First-principles data

compound	space group	system	theory	result
YZnF5	C2/c	-	DD-r²SCANH with spin-orbit coupling	calculated bandgap 11.3 eV
Ag10 Ba1 La1	#47	(001) surface	DFT-r2SCAN	surface energy 0.7 J m-2
Ge1 Hf1 Mn1	#62	point defect O_i	DFT-r2SCAN	Eb of one added O atom 2.70 eV; relaxation volume Ω_rel of an interstitial oxygen atom 10.6 Å³; change in the cell's net magnetic moment due to a single oxygen interstitial 0.13 μB
Hf1 N4 Ti4	#87	(001) surface	DFT-r2SCAN	surface energy 1.6 J m-2